Simulation summary

triclinic Al2 Ca1 Hf5 N2 (P1), near pair / r²SCAN / minimum distance between the two calcium atoms: 3.205 Å
monoclinic Ca2 Mg25 Ru9 Sc18 (Cm), near pair / r²SCAN / minimum distance between the two calcium atoms: 3.352 Å
monoclinic Ba5 Ca1 Si12 (Cm), near pair / r²SCAN / minimum distance between the two calcium atoms: 3.969 Å